Computed values

## monoclinic Pd2Pt2GeSi3 in Pm, -3% uniaxial strain along [001]
r2SCAN results
unit-cell parameter a: 5.677 Å
b: 3.624 Å
lattice parameter c: 11.79 Å
mass per unit volume: 10.40 g cm⁻³
mean NN distance: 2.438 Å
minimum first-shell distance around Pt: 2.404 Å

## hexagonal Na6NP in P-6m2
PBEsol results
mass per unit volume: 1.909 g cm⁻³
mean NN distance: 2.640 Å
unit-cell parameter a: 4.718 Å
lattice parameter c: 8.252 Å
average distance from the P site to its 5 nearest neighbors: 2.748 Å